r²SCAN+rVV10 run on adsorbate-free Si(001)-(2×1), reaction AsH2C(CH3)3(g) → AsHC(CH3)3* + H* (dissociative adsorption) at neighbouring atoms of two dimers in one row (bare Si and bare Si), in-plane supercell area 2.36 nm² finished: As-Si distance at the transition state (a bond that the reaction forms) = 2.37 Å, H-Si distance at the transition state (a bond that the reaction forms) = 1.94 Å, As-H distance at the transition state (a bond that the reaction breaks) = 1.74 Å, lower bound on the transition state's imaginary frequency = 708 cm-1